Computed values

reaction Ru(cymene)(chd)* → Ru(chd)* + cymene* on Ru(10-15), chd: 1,3-cyclohexadiene, cymene: p-cymene | harmonic transition-state theory on RPBE//rev-vdW-DF2 (remark: the barrier may be too low, as DFT didn't follow the whole path) | log10 of the reverse rate constant in s⁻¹ at 300 °C, per site at unit coverages: -1.3
reaction Ir(MeCp)(cod)* + O* → Ir(cyclo[CCH2CH2CHCHCH2CH2CH])(MeCp)* + OH* on Ir(111), cod: 1,5-cyclooctadiene | harmonic transition-state theory on RPBE//rev-vdW-DF2 (remark: an adsorbate's ring lies on the surface, and has nearly left its metal; a lower path, on which other bonds change too, may exist) | log10 of the reverse rate constant in s⁻¹ at 300 °C, per site at unit coverages: -5.1
Me-amd loss from adsorbed Al(Me-amd)(CH<sub>3</sub>)<sub>2</sub> on Co(0001), giving adsorbed Al(CH<sub>3</sub>)<sub>2</sub> and adsorbed Me-amd, Me-amd: N,N'-dimethylacetamidinate | harmonic transition-state theory on RPBE//rev-vdW-DF2 | log10 of the reverse rate constant in s⁻¹ at 300 °C, per site at unit coverages: 10.2 | log10 of the reactive sticking coefficient at 300 °C: -15.3
H<sub>2</sub>O* dissociation to OH* + H* on Cl/Mo(110) with 8.9 Cl atoms/nm², periodic surface cell of 1.12 square nanometres | harmonic transition-state theory on optB88-vdW//rev-vdW-DF2 (remark: the same calculation in rev-vdW-DF2 missed its lab check on clean surfaces' barriers; the layer rearranges into a higher form than its reference, and a lower one may exist; the barrier may be too high, as the path starts above the reactants' lowest state) | log10 of the reverse rate constant in s⁻¹ at 300 °C, per site at unit coverages: -1.5
the reaction MoBr2* → MoBr* + Br* on Si-terminated hexagonal MoSi2(10-11) | harmonic transition-state theory on rev-vdW-DF2 (remark: this method missed its lab check on barriers; the surface itself rearranges) | log10 of the reverse rate constant in s⁻¹ at 300 °C, per site at unit coverages: 7.3
surface reaction RhCl(CO)<sub>2</sub>* + H* ⟶ Rh(CO)<sub>2</sub>* + HCl* on the Rh(111) slab | harmonic transition-state theory on r2SCAN+rVV10//rev-vdW-DF2 (remark: the same calculation in rev-vdW-DF2 missed its lab check on barriers; a ligand is bound by another atom than usual; no saddle, and the path may rise further; the slab's lower magnetic state isn't used) | log10 of the reverse rate constant in s⁻¹ at 300 °C, per site at unit coverages: 9.5
dissociation of adsorbed HI into H and I on the mixed Al/Ni-terminated (110) surface of NiAl at a precoverage of 7.5 I per nm², periodic surface cell of 0.94 square nanometres | harmonic transition-state theory on optB88-vdW//rev-vdW-DF2 (remark: the same calculation in rev-vdW-DF2 missed its lab check on clean surfaces' barriers; the layer rearranges into a higher form than its reference, and a lower one may exist; the barrier may be too high, as the path starts above the reactants' lowest state) | log10 of the reverse rate constant in s⁻¹ at 300 °C, per site at unit coverages: 7.5
Si<sub>3</sub>H<sub>8</sub>* dissociating to SiH<sub>3</sub>SiH<sub>2</sub>SiH<sub>2</sub>* + H* on Ni/Si-terminated NiSi(111) at 1.3 iPr-amd/nm², 1.54 nm² cell, iPr-amd: N,N'-diisopropylacetamidinate | harmonic transition-state theory on r2SCAN+rVV10//rev-vdW-DF2 (remark: the same calculation in rev-vdW-DF2 missed its lab check on clean surfaces' barriers; getting through the layer probably has a higher barrier) | log10 of the reverse rate constant in s⁻¹ at 300 °C, per site at unit coverages: 1.2 | log10 of the reactive sticking probability at 300 °C, assuming no blocking by the layer: -0.1
dissociation of Ni(cyclo[CCHCHCHCH])(NO)* into Ni(NO)* and cyclo[CCHCHCHCH]* on the Al-terminated Ni<sub>2</sub>Al<sub>3</sub>(10-11) surface | harmonic transition-state theory on optB88-vdW//rev-vdW-DF2 (remark: the same calculation in rev-vdW-DF2 missed its lab check on barriers; a ligand is bound by another atom than usual; the surface itself rearranges; a lower path, on which other bonds change too, may exist; a lower minimum than the products' lies just after the saddle; DFT didn't follow the whole path) | log10 of the reverse rate constant in s⁻¹ at 300 °C, per site at unit coverages: -4.5
reaction Ru(CH3)F4* + H* → RuF4* + CH4* on the Al/Ru-terminated RuAl(110) surface | harmonic transition-state theory on r2SCAN+rVV10//rev-vdW-DF2 (remark: the same calculation in rev-vdW-DF2 missed its lab check on barriers; the energy of spin polarization is rev-vdW-DF2's; the barrier may be far too high, as the top wasn't joined to the reactant; no saddle, as the path falls straight to the products; the slab's lower magnetic state isn't used) | log10 of the reverse rate constant in s⁻¹ at 300 °C, per site at unit coverages: -1.0
RuCl4* → RuCl3* + Cl* on a RuSi(110) slab (CsCl type, Ru/Si-terminated) with a preadsorbed Si coverage of 14.4 nm⁻², surface cell area 0.97 nm² | harmonic transition-state theory on optB88-vdW//rev-vdW-DF2 (remark: the same calculation in rev-vdW-DF2 missed its lab check on clean surfaces' barriers; the surface itself rearranges; the layer rearranges into a higher form than its reference, and a lower one may exist; an adsorbed state may be short-lived; no saddle was found on the path; further bonds break past the saddle) | log10 of the reverse rate constant in s⁻¹ at 300 °C, per site at unit coverages: -27.3